Compound  Space group  Functional  Net magnetic moment [μB per atom]
La3MnPd12  P4/mmm  DFT (r2SCAN)  0.00
rhombohedral GaCrF6  #148  r²SCAN+U  0.38